Computed values

When titanite-type CaGe2O5 (space group C2/c) is calculated with r2SCAN+D3(BJ)-ATM, the energy of formation is -2.3 eV/atom.

We ran PET-OMAD-S (machine-learned potential) on In4AsP3 (space group Pm-3m) and found that its energy of formation is 0.0 eV/atom.

We ran vdW-DF on Pd5Ge7 (space group I4mm) (remark: doubtful: it includes the strain energy of another functional's geometry) and found that its energy of formation is -0.1 eV/atom.

We ran SOGGA on Sc2InAl2GaN6 (space group Pm) and found that its energy of formation is -1.1 eV/atom.